## non-crystalline In-Zn oxide of metal composition In:Zn = 2:1, O atom (of those within 4 Å) whose 1s level changes most at an O vacancy holding two H (charge 0)
HSE06 on r2SCAN geometries results
remark: such values missed their lab check; a learned potential made the glass; some sites aren't minima in HSE06; some sites include a lasting rearrangement of the glass
mean absolute nuclear quadrupole coupling constant C_Q of oxygen-17 across 8 sites: 3.51 MHz
lowest absolute value of C_Q(¹⁷O) across 8 sites: 1.87 MHz
largest absolute ¹⁷O NQCC (C_Q) of 8 oxygen sites: 5.58 MHz
site-to-site variation in the absolute ¹⁷O quadrupole coupling constant C_Q (1σ, 8 sites): 1.40 MHz

## amorphous 1:4:1 indium-gallium-zinc oxide, hydroxyl's O at interstitial H (charge +1)
r²SCAN results
remark: such values missed their lab check; a learned potential made the glass; some sites include a lasting rearrangement of the glass
¹⁷O C_Q magnitude (mean of the 6 sites with 1 In and 1 Ga neighbors): 6.99 MHz
¹⁷O C_Q magnitude (mean of the 3 sites with 1 In and 2 Ga neighbors): 3.83 MHz
mean abs(C_Q) of ¹⁷O over 4 sites coordinated by 1 In, 1 Ga and 1 Zn: 5.26 MHz

## a-InGaZnO₄ (cooling rate 270 K/ps), hydroxyl's O at interstitial H (charge -1; with two electrons trapped on metals)
HSE06 on r2SCAN geometries results
remark: such values missed their lab check; a learned potential made the glass; some sites may ionize in a larger cell; some sites aren't minima in HSE06; most sites include a lasting rearrangement of the glass; most sites are probably less stable than at charge +1
¹⁷O C_Q magnitude (mean of the 6 sites with 2 In and 1 Zn neighbors): 4.80 MHz
¹⁷O C_Q magnitude (mean of the 5 sites with 1 In and 2 Zn neighbors): 5.68 MHz

## amorphous 3:1:1 indium-gallium-zinc oxide, hydroxyl's O at interstitial H (charge -1; with two electrons trapped on metals)
r²SCAN results
remark: such values missed their lab check; a learned potential made the glass; most sites may ionize in a larger cell; some sites aren't minima in HSE06; most sites include a lasting rearrangement of the glass; most sites are probably less stable than at charge +1
¹⁷O C_Q magnitude (mean of the 4 sites with 1 In and 2 Zn neighbors): 4.22 MHz